Calculated properties

We ran DFT (LDA) on Ir7Co (space group I4/mmm) and found that its volume per atom is 13.4 A^3/atom. We ran PET-OMat-S (machine-learned potential) on CdMn3Se2Te2 (space group R3m) (at 1 GPa) (remark: not the ground state) and found that its volume per atom is 29.2 A^3/atom. We ran r2SCAN+SOC on PbZnMg (space group P6_3/mmc) and found that its volume per atom is 22.0 A^3/atom. When Al2SSe2 (space group I4_1md) is calculated with DFT (r2SCAN), the volume per atom is 27.3 A^3/atom.